Calculations on InB3N4 in Cm with DFT (PBEsol) (remark: doubtful) yield a hole effective mass m_h* harmonically averaged over directions of 0.928 m0. With DFT (r2SCAN), we obtain for Ga3In3P2As4 in P3m1, trigonal a hole effective mass m_h* harmonically averaged over directions of 0.136 m0. Calculations on C2F6Hg2O6S2 in P-1, triclinic (at 6 GPa) with rMGGAC (remark: doubtful) yield a hole effective mass m_h* harmonically averaged over directions of 4.287 m0. With DFT (PBEsol), we obtain for PbSO3 (lead sulphite) in P2_1/m, monoclinic a hole effective mass m_h* harmonically averaged over directions of 2.694 m0. Calculations on SrO in Pm-3m (at 5 GPa) with hybrid DFT (HSE06) (remark: doubtful: two programs disagree under PBEsol) yield a hole effective mass m_h* harmonically averaged over directions of 0.713 m0. With r²SCAN+D3(BJ), we obtain for Ti3ZrS8 in R-3m, rhombohedral a hole effective mass m_h* harmonically averaged over directions of 0.267 m0. Calculations on double perovskite strontium nickel tungstate in I4/m, tetragonal (+2% uniaxial strain along [001]) with vdW-DF-cx (remark: doubtful) yield a hole effective mass m_h* harmonically averaged over directions of 0.776 m0. With DFT (PBEsol), we obtain for InSbS2 in C2/m, monoclinic (remark: doubtful: the gap is so narrow that the bands may be inverted) a hole effective mass m_h* harmonically averaged over directions of 0.306 m0.